In-Ga-Zn oxide (amorphous, 1:1:2 metal atomic ratio), In atom (with a share of the trapped electrons; neighbours O at 2.16, 2.18, 2.19 and 2.38 Å; nearest metal In at 2.86 Å; 2.07 Å from the defect) at an O vacancy holding one H (charge -1; as H on metal; the missing O was bonded to 1 In, 1 Ga and 2 Zn; nearest metals In at 1.7 Å, In at 2.1 Å, Zn at 2.2 Å, Ga at 2.7 Å and Zn at 3.2 Å) by HSE06 on r2SCAN geometries (remark: such values missed their lab check, which had only other elements; a learned potential made the glass; metals trap two of the electrons, and in HSE06 such forms are almost never as stable as charge +1; includes a lasting rearrangement of the glass) → ¹¹⁵In quadrupolar coupling constant C_Q -268 MHz, EFG asymmetry parameter η 0.72
amorphous In-Ga-Zn oxide (In:Ga:Zn = 2:1:1), In atom (neighbours O at 2.14, 2.14, 2.24, 2.27, 2.32 and 2.56 Å; nearest metal Ga at 3.10 Å; 1.98 Å from the defect) at an O vacancy (charge +2; the missing O was bonded to 1 In and 2 Ga; nearest metals In at 2.0 Å, Ga at 2.6 Å, Ga at 2.7 Å, Zn at 3.1 Å and Zn at 3.3 Å) by LAK on r2SCAN geometries (remark: such values missed their lab check, which had only other elements; a learned potential made the glass) → ¹¹⁵In quadrupolar coupling constant C_Q 238 MHz, EFG asymmetry parameter η 0.69